Computed values

## Y6AuZn2 in No. 71
r²SCAN results
450 nm reflectance: 52 %
550 nm reflectance: 57 %
633 nm reflectance: 59 %
650 nm reflectance: 60 %

## Ta2Mo2C3 in No. 12
r²SCAN results
450 nm reflectance: 49 %
550 nm reflectance: 54 %
633 nm reflectance: 56 %
650 nm reflectance: 56 %